Computed values

Compound; Symmetry; Case; Theory; Result
rhombohedral ZnDyPO; R-3m; (0001) face, outermost layer Zn, subsurface P; r²SCAN; change in distance of the outermost Zn atoms from the slab midplane on relaxation -0.25 angstrom
YAu3; Pmmn; (100) surface, ending in YAu3 over YAu3; r²SCAN; change in distance of the outermost Y atoms from the slab midplane on relaxation -0.16 angstrom
rhombohedral CuNi; R-3m; (0001) face, outermost layer Cu, subsurface Ni; r²SCAN; change in distance of the outermost Cu atoms from the slab midplane on relaxation -0.01 angstrom
Sr2P2O7; Pnma; (001) surface, ending in SrO2 over P; r²SCAN; change in distance of the outermost Sr atoms from the slab midplane on relaxation -0.41 angstrom